Q: What does r2SCAN+rVV10 give for MnTaN (P4/nmm, No. 129) (partner: MgO(001))?
A: The work of adhesion Wad on MgO(001) (r2SCAN+rVV10) is 2.03 J m⁻², the adhesion-to-cohesion ratio for contact with MgO(001) at the r²SCAN-rVV10 level is 0.68 and the interfacial energy with MgO(001) (r2SCAN+rVV10) is 0.72 J m⁻².

Task: estimate the r2SCAN+rVV10 result for W9Re (R-3m, No. 166).
Answer: work of adhesion Wad on MgO(001) (r2SCAN+rVV10) 1.44 J m⁻², interfacial energy with MgO(001) (r2SCAN+rVV10) 3.69 J m⁻² and adhesion-to-cohesion ratio for contact with MgO(001) at the r²SCAN-rVV10 level 0.19